We ran r²SCANh on HoIr (space group Pm-3m) (remark: in its own antiferromagnetic order; 4f moments left out) and found that its net magnetization is 0.00 μB per atom.
When tetragonal Sr2ZnSn2OS6 (space group P-42_1m) (geometry: r2SCAN) is calculated with r²SCAN with independent particles and HSE06's gap, where absorption reaches 1 per μm, the calculated optical bandgap is 3.19 eV. Measurements on it find a band gap of 3.52 eV (tetragonal).
When tetragonal NaAlGe (space group P4/nmm) is calculated with r²SCAN+rVV10, the calculated bandgap energy is 0.00 eV.
We ran AM05 on delta-AuSn (space group P6_3/mmc) and found that its formation energy from the elements is -0.20 eV/atom. Measurements on it find a formation enthalpy of -30.1 kJ/mol (NiAs type, 298 K).